Q: What does PBEsol on HSE06 geometries give for the As–H complex (As$_{\mathrm{Si}}$–H$_{\mathrm{i}}$) in α-quartz silica (charge +1, spin 1/2, about C1 symmetry, nucleus: O with 1 Si at 1.66 Å and 1 As at 1.71 Å, 1.71 Å from the atom with the most spin) (remark: this charge is never the stable one)?
A: The Fermi contact hyperfine coupling a$_{iso}$ of ¹⁷O is -37.6 MHz, the anisotropic ¹⁷O hyperfine coupling constant b (A∥ = a + 2b) is -19.5 MHz, the quadrupolar coupling constant χ of oxygen-17 is -7.52 MHz and the N↑ − N↓ in the atom's Voronoi cell is 0.110 electrons.

Q: What does r²SCAN give for an In atom (bonded to 5 O; to 6 O without the defect; 2.99 Å from the defect) at an O vacancy (charge +2; the missing O was bonded to 1 In, 1 Ga and 2 Zn; nearest metals Zn at 1.8 Å, Zn at 1.8 Å, Ga at 2.7 Å, In at 3.0 Å and Zn at 3.0 Å) in a-InGaZnO$_4$ (cooling rate 3 K/ps) (remark: such values missed their lab check, which had only other elements; a learned potential made the glass; includes a lasting rearrangement of the glass)?
A: The QCC C_Q for In-115 is -283 MHz and the quadrupolar asymmetry parameter η$_Q$ is 0.53.

Q: What does r2SCAN+rVV10//rev-vdW-DF2 give for Mo(CH$_2$CHCH$_2$)(ads) → Mo(CH$_2$CCH$_2$)(ads) + H(ads) on the Mo(111) surface (remark: the same calculation in rev-vdW-DF2 missed its lab check)?
A: The forward barrier E$_a$,fwd, referenced to the adsorbed reactant is 0.80 eV.

Q: What does r²SCAN give for missing oxygen atom in amorphous In-Ga-Zn oxide with In, Ga and Zn in the atomic ratio 4:2:3 (remark: a learned potential made the glass; not checked against measurements)?
A: The standard deviation over samples of the long-range migration barrier from the deepest site, charge +2 is 0.14 eV.